YbPtBi (F-43m, No. 216), Al substituting for Pt (Al(Pt)), sublattice concentration 1/16 / PBEsol (remark: doubtful) / N(E) within ~0.4 eV of EF: 5.348 states/eV per atom
In2TiO5 (Cmcm), neutral In vacancy, 48-atom cell / HLE17 (remark: doubtful) / calculated largest energy gap near the Fermi level: 1.492 eV / calculated energy gap between occupied and unoccupied states: 1.423 eV
Ca2Ni3As4 (P4mm, No. 99), Ge substituting for As (Ge(As)) (5-fold site), sublattice concentration 1/16 / r²SCAN / N(E) within ~0.4 eV of EF: 0.506 states/eV per atom
CdHgSeTe (P3m1, No. 156), Cl substituting for Se (Cl(Se)) (site 1 of 3), sublattice concentration 1/9 / r2SCAN+rVV10 (remark: doubtful: the moment doesn't fit the electron count, so bands are partly filled on this k-mesh) / net spin magnetic moment per cell: 0.556 Bohr magnetons / largest atomic spin magnetic moment: 0.046 Bohr magnetons
wurtz-stannite Ag2CdSiS4, Te substituting for S (Te(S)) (site 1 of 3), 12.5% Te doping / HSE06 / lattice parameter a: 7.759 angstrom / unit-cell parameter b: 7.218 angstrom / unit-cell parameter c: 6.715 angstrom / average distance from the dopant site to its nearest neighbor: 2.479 angstrom / ΔV/V (per-atom volumes): 4.394 %
Zr10Ga2CdIn3 (Fmm2, No. 42) / r²SCAN / calculated density: 7.233 g/cm3 / nearest-neighbor distance averaged over all atoms: 2.865 angstrom / lattice parameter a: 5.452 angstrom / unit-cell parameter b: 15.98 angstrom / unit-cell parameter c: 15.90 angstrom / mean interatomic distance between cadmium and its 10 nearest neighbouring atoms: 3.078 angstrom
YScSe2 (R3m, No. 160) / HSE06 / N(E) within ~0.4 eV of EF: 0.309 states/eV per atom
(1 0 0) SrInN surface (P4/nmm, No. 129), d_slab = 9.6 Å / PBEsol / vacuum work function: 3.0 eV